DFT results

Ni₃PdPt₄Sn₄ (#8); DFT-r2SCAN (remark: doubtful: a label or description may not fit the structure that was computed); energy of mixing from PdPtSn and NiPtSn in the P21/m structure: 33.40 meV/atom